Simulation summary

1. amorphous oxide of In and Ga in the atomic ratio 3:1, In atom (bonded to 5 O; 3.52 Å from the defect) at interstitial H (charge -1; as H on metal; nearest metals In at 1.8 Å, In at 2.1 Å, In at 2.3 Å, In at 2.8 Å and In at 3.5 Å): DFT (r2SCAN) (remark: not checked against measurements; a learned potential made the glass; usually not the lowest form at this charge; without the cell's charged background, about 0.2 eV higher per unit of positive charge; with the core hole its sign may differ) ΔEB(In 1s, initial state) with respect to the pristine-film In average -0.24 eV, defect-induced initial-state shift in the In 1s binding energy of the same atom -0.31 eV